Sc$_{5}$TiAs$_{6}$ (No. 12) by r²SCAN+SOC -> density of states within about 0.4 eV of the Fermi level 0.302 states/eV per atom
NaCl-type CeN by AM05 -> density of states within about 0.4 eV of the Fermi level 1.679 states/eV per atom
Pd$_{5}$AuAg$_{2}$ (No. 55) by DFT-r2SCAN -> density of states within about 0.4 eV of the Fermi level 0.820 states/eV per atom
SrCuBi (No. 187), Sn$_\text{Bi}$ defect, site fraction 1/8 by DFT-HSE06 -> substitution energy 0.60 eV
NdTe2 (P4/nmm) by optPBE-vdW -> net moment 1.07 μB/atom
Y$_{3}$NiLi$_{2}$Al$_{3}$ (No. 189) by DFT-PBEsol -> volume 19.7 Å³/atom
Al$_{4}$CO$_{4}$ (No. 36) by SCAN+rVV10 -> calculated widest gap near the Fermi level 4.201 eV, calculated gap between filled and empty levels 4.201 eV
Fe$_{4}$GaAl$_{5}$ (1 1 0) surface (No. 123), 4.1 Å thick layer by DFT-PBEsol -> density of states within about 0.2 eV of the Fermi level 0.685 states/eV per atom, spin polarisation near the Fermi level -44.87 %, largest spin moment on one atom 2.186 μB
In2CrAlO6 (R3), Si substituting for Al, 1 in 4 by DFT-r2SCAN -> lattice constant a 5.206 Å, lattice constant c 13.51 Å, mean distance from the doped site to its 6 nearest neighbours 1.830 Å, change in volume per atom -0.018 %
Mg$_{5}$Pt$_{6}$Al (No. 71), Fe$_\text{Pt}$ defect (13-fold site), site fraction 1/12 by rMS-RPBEl -> density of states within about 0.4 eV of the Fermi level 0.298 states/eV per atom, spin polarisation near the Fermi level -21.15 %, net spin moment of the cell 2.206 μB, largest spin moment on one atom 2.397 μB
W$_{4}$Mn (1 0 0) surface (No. 87), 3.4 Å thick layer by HISS -> calculated band gap 0.00 eV
CsK$_{2}$At$_{3}$ (10-10) surface (No. 164), 13.5 Å thick layer by DFT-r2SCAN -> ionization energy 4.59 eV
SrMoF6 (I4/m) by DFT-PBEsol -> calculated band gap 0.00 eV
AgCuF$_{6}$ (No. 148) by SevenNet-0+D3(BJ) (machine-learned potential) -> shear modulus (Hill average) 11.23 GPa, Young's modulus (Hill average) 29.22 GPa, elastic constant C11 34.89 GPa, elastic constant C12 8.04 GPa, elastic constant C13 24.38 GPa, elastic constant C33 65.54 GPa
Bi$_{8}$Se$_{5}$STe$_{6}$ (No. 6) by PET-MAD-S 1.6+D3(BJ) (machine-learned potential) -> energy of formation -0.39 eV/atom
CaMg11Pd (P-1), neutral He interstitial, 26-atom cell by DFT-HSE06 -> density of states within about 0.4 eV of the Fermi level 0.402 states/eV per atom